Computed values

* α-cristobalite SiO2(101) surface with 4.9 single silanol groups/nm², reaction O-SiHCl2* + H → O-SiHCl* + HCl (ligand's removal by a hydrogen atom; following O-H* + SiHCl3 → O-SiHCl2* + HCl; the grafted Si is bonded to one O of the surface), simulation cell of area 1.63 nm²: r2SCAN+rVV10 (remark: charges from the smooth valence density) Bader partial charge q of the Si reaction center in the transition state 2.53 e, Bader partial charge q of the Cl reaction center in the transition state -0.49 e, Bader partial charge q of the H reaction center in the transition state 0.13 e